DFT results

[PBEsol] monoclinic In2GaAlO6 [Cm], (001)-plane biaxial strain: +2%, cell clamped out of plane: average nearest-neighbor distance = 1.959 Å, smallest first-neighbour distance of indium = 2.019 Å, d_max from In to its first coordination shell = 2.312 Å
[PBEsol] rhombohedral In3Al4NAs6 [R3m]: cell volume per atom = 23.2 A^3/atom